Computed values

[r²SCAN] KNaTeCl6 (P312): ω_max(Γ) of the simulation cell = 277.9 cm-1
[SevenNet-l3i5 (machine-learned potential)] TiWCoCu (Pmmm): ω_max(Γ) of the simulation cell = 255.0 cm-1
[PET-MAD-S 1.6 (machine-learned potential)] tantalum aluminum carbide Ta2AlC (Cm): ω_max(Γ) of the simulation cell = 654.3 cm-1
[r²SCAN] cadmium zinc telluride CdZnTe2 (I-42d): ω_max(Γ) of the simulation cell = 175.0 cm-1
[DFT-LDA] germanium monoxide (P4/nmm): ω_max(Γ) of the simulation cell = 537.2 cm-1
[DFT-LDA] Na2Ag2Br3I (P4/mmm): ω_max(Γ) of the simulation cell = 227.4 cm-1
[r²SCAN] InAl2AsSb2 (Cm): ω_max(Γ) of the simulation cell = 330.8 cm-1
[r²SCAN] aluminum tin selenide Al2SnSe (I-42d): ω_max(Γ) of the simulation cell = 347.3 cm-1
[optB88-vdW] calcium tin selenide CaSnSe2 (P4/mmm): ω_max(Γ) of the simulation cell = 173.9 cm-1
[GFN1-xTB (tight binding)] InAl2GaP3As (Amm2): ω_max(Γ) of the simulation cell = 383.2 cm-1, energy of mixing ΔE_mix (reference states: InGa3P3As and InAl3P3As, both in space group Amm2) = -31.74 meV/atom
[r²SCAN] barium strontium zinc oxide BaSr3Zn4O8 (Pm): ω_max(Γ) of the simulation cell = 666.2 cm-1, energy of mixing ΔE_mix (reference states: SrZnO2 and BaZnO2, both in space group Pnma) = 9.304 meV/atom
[SevenNet-0 (machine-learned potential)] lutetium palladium platinum phosphide Lu2PdPtP2 (Cm): ω_max(Γ) of the simulation cell = 328.6 cm-1, energy of mixing ΔE_mix (reference states: LuPtP and LuPdP, both in space group P-6m2) = -4.451 meV/atom
[r²SCAN] calcium magnesium selenide Ca2MgSe3 (Cc): ω_max(Γ) of the simulation cell = 271.4 cm-1, energy of mixing ΔE_mix (reference states: MgSe and CaSe, both in space group F-43m) = 16.92 meV/atom
[r²SCAN] SnGeS4 (I-4): ω_max(Γ) of the simulation cell = 410.1 cm-1, energy of mixing ΔE_mix (reference states: GeS2 and SnS2, both in space group I-42d) = -4.272 meV/atom
[r²SCAN] SrSiN2 (I-42d): ω_max(Γ) of the simulation cell = 942.9 cm-1
[GGA-PBEsol] Cs2TeI3Cl3 (Fmm2): ω_max(Γ) of the simulation cell = 248.2 cm-1
[PET-MAD-S 1.6 (machine-learned potential)] HfTa4Mo intermetallic (P-1): ω_max(Γ) of the simulation cell = 198.7 cm-1
[rVV10] Sr2TeBrCl (P3m1): ω_max(Γ) of the simulation cell = 173.2 cm-1, energy of mixing ΔE_mix (reference states: Sr2TeBr2 and Sr2TeCl2, both in space group P-3m1) = 6.179 meV/atom
[GGA-PBEsol] CsInS2 (C2/c): ω_max(Γ) of the simulation cell = 336.8 cm-1
[r²SCAN] Cs2Al2Se3S (Pm): ω_max(Γ) of the simulation cell = 479.8 cm-1, energy of mixing ΔE_mix (reference states: CsAlS2 and CsAlSe2, both in space group Ama2) = -3.150 meV/atom
[r²SCAN] magnesium cadmium oxide MgCd2O3 (Cc): ω_max(Γ) of the simulation cell = 529.9 cm-1
[GGA-PBEsol] MgZnSeS (Pna2_1): ω_max(Γ) of the simulation cell = 349.0 cm-1, energy of mixing ΔE_mix (reference states: MgZnS2 and MgZnSe2, both in space group Pna21) = 0.004 meV/atom
[r²SCAN] PbSnSeTe (P2_1/m): ω_max(Γ) of the simulation cell = 122.6 cm-1
[BEEF-vdW] PbB2S3F2 (P31m): ω_max(Γ) of the simulation cell = 949.5 cm-1